Calculated properties

r²SCAN+rVV10 run on SrAg2SiS4 (I-42m) finished: volume = 21.5 Å^3/atom